Calculated properties

According to HSE06, Zn6S5Se in P3m1 has a calculated widest gap near the Fermi level of 2.845 eV and a calculated gap between filled and empty levels of 2.845 eV.